crystal	system	theory	remark	Ga 1s binding energy shift in the initial-state approximation, relative to the Ga mean in the pristine film [eV]	initial-state Ga 1s core-level binding energy shift relative to the same atom in the defect-free structure [eV]
InGaZnO₄ (amorphous, quench rate = 270 K/ps)	Ga atom (bonded to 5 O; 3.23 Å from the defect) at interstitial H (charge -1; as H on metal; nearest metals Ga at 1.7 Å, Ga at 1.8 Å, Ga at 2.5 Å, In at 2.8 Å and Ga at 3.2 Å)	DFT (r2SCAN)	not checked against measurements; a learned potential made the glass; usually not the lowest form at this charge; includes a lasting rearrangement of the glass; without the cell's charged background, about 0.2 eV higher per unit of positive charge; with the core hole its sign may differ	0.06	-0.11
Ga₂O₃ in the amorphous state	Ga atom (bonded to 4 O; 3.97 Å from the defect) at interstitial H (charge -1; as a hydroxyl; nearest metals Ga at 2.6 Å, Ga at 2.6 Å, Ga at 2.8 Å, Ga at 2.9 Å and Ga at 3.1 Å)	DFT (r2SCAN)	not checked against measurements; a learned potential made the glass; metals trap two of the electrons, and in HSE06 such forms are almost never as stable as charge +1; includes a lasting rearrangement of the glass; without the cell's charged background, about 0.2 eV higher per unit of positive charge; with the core hole its sign may differ	-0.07	0.03
amorphous 1:3:2 indium-gallium-zinc oxide	Ga atom (bonded to 4 O; 3.98 Å from the defect) at interstitial H (charge -1; as H on metal; nearest metals Zn at 1.7 Å, Zn at 1.7 Å, Ga at 2.8 Å, Ga at 3.0 Å and Ga at 3.4 Å)	DFT (r2SCAN)	not checked against measurements; a learned potential made the glass; usually not the lowest form at this charge; without the cell's charged background, about 0.2 eV higher per unit of positive charge; with the core hole its sign may differ	-0.03	0.09